According to DFT-r2SCAN, an In atom (neighbours O at 2.05, 2.09, 2.10, 2.13 and 2.54 Å; nearest metal Ga at 3.08 Å; 5.06 Å from the defect) at an O vacancy (charge +1; the missing O was bonded to 3 Ga; nearest metals Ga at 2.0 Å, Ga at 2.1 Å, Ga at 2.4 Å, Ga at 2.8 Å and Ga at 3.3 Å) in amorphous In-Ga oxide (In:Ga = 1:2) (remark: a learned potential made the glass; this form is never the stable one in HSE06) has an atomic s spin population ρ$_s$ in the PAW sphere of 0.008 electrons, an atomic p spin population (PAW sphere) of 0.004 electrons and a n$_d$↑ − n$_d$↓ in the atom's PAW sphere of 0.001 electrons.